{"formula": "W2C", "sg": "P-31m", "case": "vacancy-mediated nickel diffusion, substituting for W, as a complex with a vacant W site", "xc": "PBEsol on r2SCAN geometries", "remark": "not checked against measurements", "vacancy–solute binding energy, positive for attraction [eV]": 0.26}
{"formula": "CoSi2", "sg": "Fm-3m", "case": "vacancy-mediated silver diffusion, substituting for Co, as a complex with a vacant Co site", "xc": "PBEsol on r2SCAN geometries", "remark": "not checked against measurements", "vacancy–solute binding energy, positive for attraction [eV]": 0.00}
{"formula": "ZrN", "sg": "Fm-3m", "case": "vacancy-mediated aluminum diffusion, substituting for N, as a complex with a vacant N site", "xc": "RPBE on r2SCAN geometries", "remark": "not checked against measurements", "vacancy–solute binding energy, positive for attraction [eV]": 0.22}
{"formula": "NbC", "sg": "Fm-3m", "case": "Co migration by the vacancy mechanism, on C's site, paired with a vacancy of C", "xc": "optB86b-vdW on r2SCAN geometries", "remark": "not checked against measurements", "vacancy–solute binding energy, positive for attraction [eV]": 0.01}
{"formula": "TiAl3", "sg": "I4/mmm", "case": "Si migration by the vacancy mechanism, on Al's site, paired with a vacancy of Al", "xc": "PBEsol on r2SCAN geometries", "remark": "not checked against measurements", "vacancy–solute binding energy, positive for attraction [eV]": 0.08}
{"formula": "TiAlN2", "sg": "I41/amd", "case": "Ag migration by the vacancy mechanism, an ordered alloy, on N's site, paired with a vacancy of N", "xc": "r2SCAN", "remark": "not checked against measurements", "vacancy–solute binding energy, positive for attraction [eV]": 1.22}
{"formula": "RuAl", "sg": "Pm-3m", "case": "Pt migration by the vacancy mechanism, on Ru's site, paired with a vacancy of Ru", "xc": "RPBE on r2SCAN geometries", "remark": "not checked against measurements", "vacancy–solute binding energy, positive for attraction [eV]": 0.12}
{"formula": "CuAl2", "sg": "I4/mcm", "case": "vacancy-mediated tantalum diffusion, substituting for Al, as a complex with a vacant Al site", "xc": "optB86b-vdW on r2SCAN geometries", "remark": "not checked against measurements", "vacancy–solute binding energy, positive for attraction [eV]": 0.62}
{"formula": "TaN", "sg": "P-6m2", "case": "vacancy-mediated aluminum diffusion, substituting for Ta, as a complex with a vacant Ta site", "xc": "RPBE on r2SCAN geometries", "remark": "not checked against measurements; a structure wasn't relaxed in its final electronic state", "vacancy–solute binding energy, positive for attraction [eV]": 0.53}
{"formula": "V2AlC", "sg": "P63/mmc", "case": "vacancy-mediated cobalt diffusion, substituting for Al, as a complex with a vacant Al site", "xc": "optB86b-vdW on r2SCAN geometries", "remark": "not checked against measurements", "vacancy–solute binding energy, positive for attraction [eV]": -0.07}
{"formula": "NbN", "sg": "P-6m2", "case": "vacancy-mediated aluminum diffusion, substituting for N, as a complex with a vacant N site", "xc": "PBEsol on r2SCAN geometries", "remark": "not checked against measurements", "vacancy–solute binding energy, positive for attraction [eV]": 0.49}
{"formula": "NbB2", "sg": "P6/mmm", "case": "vacancy-mediated ruthenium diffusion, substituting for Nb, as a complex with a vacant Nb site", "xc": "RPBE on r2SCAN geometries", "remark": "not checked against measurements", "vacancy–solute binding energy, positive for attraction [eV]": -0.01}
{"formula": "TaC", "sg": "Fm-3m", "case": "vacancy-mediated nickel diffusion, substituting for C, as a complex with a vacant C site", "xc": "optB86b-vdW on r2SCAN geometries", "remark": "not checked against measurements", "vacancy–solute binding energy, positive for attraction [eV]": 0.08}
{"formula": "Mo2N", "sg": "I41/amd", "case": "vacancy-mediated manganese diffusion, substituting for Mo, as a complex with a vacant Mo site", "xc": "r2SCAN", "remark": "not checked against measurements; the host's order may not be its lowest; the perfect host can distort, which makes this less sure; may not be converged with the cell's size", "vacancy–solute binding energy, positive for attraction [eV]": -0.20}
{"formula": "Ti2N", "sg": "P42/mnm", "case": "vacancy-mediated lithium diffusion, substituting for Ti, as a complex with a vacant Ti site", "xc": "r2SCAN", "remark": "not checked against measurements", "vacancy–solute binding energy, positive for attraction [eV]": 0.26}
{"formula": "Ta2N", "sg": "P-31m", "case": "vacancy-mediated tungsten diffusion, substituting for Ta, as a complex with a vacant Ta site", "xc": "RPBE on r2SCAN geometries", "remark": "not checked against measurements", "vacancy–solute binding energy, positive for attraction [eV]": 0.22}
{"formula": "NiAl", "sg": "Pm-3m", "case": "vacancy-mediated tantalum diffusion, substituting for Ni, as a complex with a vacant Ni site", "xc": "PBEsol on r2SCAN geometries", "remark": "not checked against measurements", "vacancy–solute binding energy, positive for attraction [eV]": 0.17}
{"formula": "NiSi", "sg": "Pnma", "case": "Mo migration by the vacancy mechanism, on Ni's site, paired with a vacancy of Ni, axes b < a < c", "xc": "RPBE on r2SCAN geometries", "remark": "not checked against measurements", "vacancy–solute binding energy, positive for attraction [eV]": 0.10}
{"formula": "MoN", "sg": "Pnma", "case": "Cu migration by the vacancy mechanism, on Mo's site, paired with a vacancy of Mo, axes b < c < a", "xc": "RPBE on r2SCAN geometries", "remark": "not checked against measurements; the perfect host can distort, which makes this less sure; a structure wasn't relaxed in its final electronic state", "vacancy–solute binding energy, positive for attraction [eV]": 0.32}
{"formula": "TaSi2", "sg": "P6222", "case": "Mo migration by the vacancy mechanism, on Ta's site, paired with a vacancy of Ta", "xc": "optB86b-vdW on r2SCAN geometries", "remark": "not checked against measurements", "vacancy–solute binding energy, positive for attraction [eV]": 0.17}
{"formula": "Ti5Si3", "sg": "P63/mcm", "case": "vacancy-mediated sodium diffusion, substituting for Ti, as a complex with a vacant Ti site", "xc": "RPBE on r2SCAN geometries", "remark": "not checked against measurements", "vacancy–solute binding energy, positive for attraction [eV]": 0.17}
{"formula": "WSi2", "sg": "I4/mmm", "case": "Li migration by the vacancy mechanism, on Si's site, paired with a vacancy of Si", "xc": "PBEsol on r2SCAN geometries", "remark": "not checked against measurements; may not be converged with the cell's size", "vacancy–solute binding energy, positive for attraction [eV]": -0.43}
{"formula": "Nb2N", "sg": "P-31m", "case": "Co migration by the vacancy mechanism, on Nb's site, paired with a vacancy of Nb", "xc": "optB86b-vdW on r2SCAN geometries", "remark": "not checked against measurements", "vacancy–solute binding energy, positive for attraction [eV]": 0.47}
{"formula": "TiB2", "sg": "P6/mmm", "case": "vacancy-mediated molybdenum diffusion, substituting for Ti, as a complex with a vacant Ti site", "xc": "RPBE on r2SCAN geometries", "remark": "not checked against measurements; may not be converged with the cell's size", "vacancy–solute binding energy, positive for attraction [eV]": 0.50}
{"formula": "Ti2AlC", "sg": "P63/mmc", "case": "Mo migration by the vacancy mechanism, on Al's site, paired with a vacancy of Al", "xc": "RPBE on r2SCAN geometries", "remark": "not checked against measurements", "vacancy–solute binding energy, positive for attraction [eV]": 0.11}
{"formula": "Ti2CN", "sg": "I41/amd", "case": "vacancy-mediated silver diffusion, ordered-alloy cell, substitutional defect at Ti as a complex with a Ti monovacancy", "xc": "RPBE on r2SCAN geometries", "remark": "not checked against measurements; the host rearranges differently round the pair and the lone vacancy", "vacancy–solute binding energy, positive for attraction [eV]": 1.27}
{"formula": "MoC", "sg": "P-6m2", "case": "vacancy-mediated aluminum diffusion, substituting for Mo, as a complex with a vacant Mo site", "xc": "PBEsol on r2SCAN geometries", "remark": "not checked against measurements", "vacancy–solute binding energy, positive for attraction [eV]": 0.42}
{"formula": "TiSi2", "sg": "Fddd", "case": "vacancy-mediated molybdenum diffusion, Ti-site substitutional–vacancy pair, vacancy also on the Ti site, a shortest and c longest axis", "xc": "PBEsol on r2SCAN geometries", "remark": "not checked against measurements", "vacancy–solute binding energy, positive for attraction [eV]": 0.11}
{"formula": "V2N", "sg": "P-31m", "case": "vacancy-mediated aluminum diffusion, substituting for V, as a complex with a vacant V site", "xc": "RPBE on r2SCAN geometries", "remark": "not checked against measurements", "vacancy–solute binding energy, positive for attraction [eV]": 0.13}
{"formula": "Zr", "sg": "P63/mmc", "case": "vacancy-mediated molybdenum diffusion, substituting for Zr, as a complex with a vacant Zr site", "xc": "RPBE on r2SCAN geometries", "remark": "not checked against measurements", "vacancy–solute binding energy, positive for attraction [eV]": 0.16}
{"formula": "MoP", "sg": "P-6m2", "case": "vacancy-mediated cobalt diffusion, substituting for P, as a complex with a vacant P site", "xc": "PBEsol on r2SCAN geometries", "remark": "not checked against measurements", "vacancy–solute binding energy, positive for attraction [eV]": -0.03}
{"formula": "TiTaN2", "sg": "I41/amd", "case": "vacancy-mediated aluminum diffusion, ordered-alloy cell, substitutional defect at N as a complex with a N monovacancy", "xc": "RPBE on r2SCAN geometries", "remark": "not checked against measurements", "vacancy–solute binding energy, positive for attraction [eV]": 0.69}